TASK on r²SCAN geometries predicts that InAlP2:Cd (P-4m2, [Cd] = 6.8×10²⁰ cm⁻³, 6.25% of In sites) (ordered alloy, periodic array of neutral dopants, at the undoped r2SCAN lattice, no spin-orbit coupling) (remark: not checked against measurements) has a distance of EF below the VB edge (undoped host, equal number of holes, jellium countercharge) of 0.218 eV.
DD-RSH-CAM predicts that Sc at the Al position (Sc_Al) in Al7 B1 N8 [Cm] (an ordered alloy, on the 4b site with 4 N neighbours at a mean 1.90 Å) (remark: less sure for a partly filled d or f shell; the carriers may be the host's own; a charge may not be stable) has a (2−/−) thermodynamic transition level above the valence band edge of 5.31 eV and a (2−/−) thermodynamic transition level below the conduction band edge of 0.58 eV.
r²SCAN+rVV10 gives the reaction Ge-S + H2 → Ge-H + H-S of one molecule with one Ge-S bond in GeS2 with an amorphous structure (at one 2.33 Å bond picked for a low transition state, with the attacked Ge bonded to 4 S, and the leaving S to 3 Ge at angles of 76° and 81° to the bond) (remark: this method missed its lab check on reaction energies; a learned potential made the glass) a ΔG_rxn (25 °C, each gas at 1 bar) of 0.12 eV, a ΔG_rxn (400 °C, each gas at 1 bar) of 0.58 eV and a ΔG_rxn (900 °C, each gas at 1 bar) of 1.19 eV.
ωB97M-V//ωB97X-D3(BJ) predicts that gaseous GeF(hmds) (name: (bis(trimethylsilyl)amido)fluorogermanium) has a cation relaxation energy (E_relaxed − E_neutral geometry) of -0.75 eV and a negative-ion energy change on relaxing from the neutral's geometry of -0.40 eV.
optB86b-vdW on r²SCAN geometries predicts that solute Fe atoms in pentatitanium trisilicide (Ti5Si3) [P6_3/mcm] (rich limits set by the pure elements or spontaneous vacancies, ignoring other compounds) (remark: not checked against measurements) has an equilibrium activation energy for diffusion by the interstitial mechanism, relative to its most stable site (Ti-rich limit) of 0.95 eV and an equilibrium activation energy for diffusion by the interstitial mechanism, relative to its most stable site (Si-rich limit) of 1.64 eV.
HISS gives interstitial N in HfZrO4 [Pc] (net spin 1 μB at charge 0 and 0 μB at charge -1) (remark: other motions may carry the capture; one vibration describes it poorly; such barriers missed their lab check, and real ones can be far lower) a ΔEb for e⁻ capture (Marcus), initial charge state 0 of 0.23 eV.
r²SCAN+rVV10 predicts that α-In2Se3-type AlInS2Se monolayer, atomic planes S/Al/Se/In/S from bottom to top (the polar form is the one with its fourfold metal below, lowest form kept from a search in a 1×1 cell, on the polar form's lattice, space group P3m1) (remark: not checked against measurements; only roughly relaxed, and may have returned to the polar or another known form) has a ΔE_tot w.r.t. the polar polymorph of -12.00 meV per 5-atom cell, a size of the electrostatic potential jump across it of 1.88 V and an out-of-plane distance Δz between the two surface atomic planes of 6.23 Å.
LAK on r²SCAN geometries gives an O atom (neighbours Ga at 1.84 Å (which has 4 O), Ga at 1.95 Å (3 O), Zn at 2.03 Å (4 O), Zn at 2.38 Å (5 O); 3.26 Å from the defect) at an O vacancy (charge 0; the missing O was bonded to 2 Ga and 1 Zn; nearest metals Ga at 1.5 Å, Ga at 1.5 Å, Zn at 2.3 Å, Ga at 2.9 Å and Ga at 3.3 Å) in Ga-Zn-O in the amorphous phase (Ga:Zn at. ratio 2:1) (remark: such values missed their lab check; a learned potential made the glass) a ¹⁷O quadrupolar coupling constant C_Q of -3.46 MHz and an electric-field-gradient (EFG) asymmetry η of 0.80.